Computed values

Task: estimate the PBEsol result for CrWCl5F in P1 (remark: not the ground state).
Answer: magnetic moment 0.18 μB/atom

Task: estimate the optB88-vdW+U result for MnPtO4 in P-1.
Answer: magnetic moment 0.00 μB/atom

Q: What does HSEsol give for Ni9In2Sb in P-3m1?
A: The magnetic moment is 0.42 μB/atom.

Q: What does AM05+U+SOC give for H4CrO2Br2 in C2/m?
A: The magnetic moment is 0.44 μB/atom.

Task: estimate the HSE06 result for Er2BiTe in R-3m (same cell size and shape as Y2BiTe).
Answer: magnetic moment 1.51 μB/atom

Task: estimate the r2SCAN+SOC result for K2MnCl4Br2 in I4/mmm (-1.2% biaxial strain in the (001) plane).
Answer: magnetic moment 0.33 μB/atom

Task: estimate the BLYP result for Co3Si in Pm-3m.
Answer: magnetic moment 0.28 μB/atom

Q: What does r2SCAN+rVV10 give for InGeCrF6 in P3 (uniaxially strained by -0.75% along [11-20])?
A: The magnetic moment is 0.33 μB/atom.